First-principles data

Q: What does r2SCAN with HSE06 band edges give for the H interstitial (H_i) in double perovskite Sr2YTaO6 (in the growth that favours it most)?
A: The ΔEf(q = +1) with the Fermi energy at the VBM is -1.91 eV and the ΔEf(q = -1) with the Fermi energy at the VBM is 6.43 eV.

Q: What does r2SCAN with HSE06 band edges give for the H interstitial (H_i) in ZnSc2S4 thiospinel (in the growth that favours it most)?
A: The ΔEf(q = +1) with the Fermi energy at the VBM is 0.26 eV, the ΔEf(q = 0) with the Fermi energy at the VBM is 1.81 eV and the ΔEf(q = -1) with the Fermi energy at the VBM is 3.50 eV.

Task: estimate the r2SCAN with HSE06 band edges result for S on As's site in Ta4Co5As5 (space group I-4) (site 2c at 0 0.5 0.25, in the growth that favours it most).
Answer: ΔEf(q = +1) with the Fermi energy at the VBM 0.01 eV and ΔEf(q = 0) with the Fermi energy at the VBM 1.85 eV

Q: What does r2SCAN with HSE06 band edges give for the Y self-interstitial (Y_i) in Ba2Y2O5 (space group No. 12) (in the growth that favours it most) (remark: further charges may be stable)?
A: The ΔEf(q = +3) with the Fermi energy at the VBM is -6.78 eV.